DFT results

PBEsol gives lithium scandate [P4_12_12, #92] an incompressibility of 70 GPa.
PBEsol gives MnCoPtNi [Pmmm, #47] (remark: doubtful) a density of states within about 0.2 eV of the Fermi energy of 1.116 states/eV per atom and a DOS spin polarization near EF of 32.90 %.